Computed values

Formula	System	Method	Remark	Result
substitutional Ru at a top-layer Si site of the Si-terminated C54-TiSi2(111) surface	a < b < c setting	BEEF-vdW on rescaled rev-vdW-DF2 geometries	the same calculation in rev-vdW-DF2 missed its lab check on pure metals; the clean surface is partly reconstructed	energy to replace one silicon atom with ruthenium using the elemental solids as reservoirs 0.87 eV; impurity segregation energy, E(this site) − E(same site type 4.4 Å deep) -0.17 eV
B in place of one Sc atom in the top plane of the Sc-terminated ScSi(010) surface	axes c < a < b, B relaxes off the site	BEEF-vdW on rescaled rev-vdW-DF2 geometries	the same calculation in rev-vdW-DF2 missed its lab check on pure metals	ΔE for host + BH3(g) → host with B in place of one Sc + 3/2 H2(g) + Sc(s) 2.49 eV